Q: What does r2SCAN meta-GGA give for F_O in low-density a-InGaZnO4 (5.24 g/cm³) (on a threefold-coordinated O site with Ga (1.80, 1.87 Å) and Zn (1.95 Å) neighbors in the pristine host) (remark: a learned potential made the glass; not checked against measurements; one site in one model)?
A: The ΔE for filling V_O with ½F2 (q = 0 → +1, E_F = E_CBM, negative if favorable) is -4.39 eV and the ΔE for filling V_O with ½F2 (q = +2 → +1, E_F = E_CBM, negative if favorable) is -4.07 eV.